DFT results

| Compound | Symmetry | Case | Functional | Remark | Result |
|---|---|---|---|---|---|
| HgSb2S4 | C2/m | - | r²SCAN+D3(BJ) | - | formation energy -0.4 eV per atom |
| Sn3CdZnO8 | Cm | +0.5% uniaxial strain along [010] | PBEsol+D3(BJ) | - | energy relative to the unstrained cell 0.229 meV/atom; uniaxial stress, positive in tension 1.115 GPa |
| ordered Cd0.5Zn0.5SiAs2 | I-4 | +2% biaxial strain in the (100) plane, other dimensions held | TPSS | - | calculated smallest direct gap 0.758 eV |
| ordered Mg0.8Zn0.2Se | R3m | +3% uniaxial strain along [1-100], other dimensions held | GGA-PBEsol | - | energy relative to the unstrained cell 5.369 meV/atom; uniaxial stress, positive in tension 2.231 GPa |
| Sr3STe2 | I4/mmm | - | WC | - | hole mass (harmonic mean over directions) 0.356 m_e |
| Ba2BN2Br | R-3m | - | PET-OMAD-S (machine-learned potential) | - | volume 25 Å³ per atom |
| LaMg3 | P63/mmc | - | r²SCAN | - | density of states within about 0.2 eV of the Fermi level 0.889 states/eV per atom |
| SiSn | P63mc | -1% biaxial strain in the (0001) plane | MS-PBEl | - | energy relative to the unstrained cell 2.910 meV/atom; mean in-plane stress, positive in tension -1.546 GPa |
| Mg5S4Te | I-4 | - | r²SCAN | - | electron effective mass 0.25 electron masses |
| AlInMgS4 | I-4 | - | r²SCAN+D4 | - | highest zone-centre vibration of the computed cell 453.9 cm⁻¹ |
| ZrMoSn2S8 | C2/m | - | r²SCAN+D3(BJ)-ATM+SOC | - | volume 23 Å³ per atom |
| ordered V3Mo0.5W1.5 | Amm2 | - | PET-MAD-S 1.6 (machine-learned potential) | without LO-TO splitting | highest zone-center phonon 273 cm⁻¹ |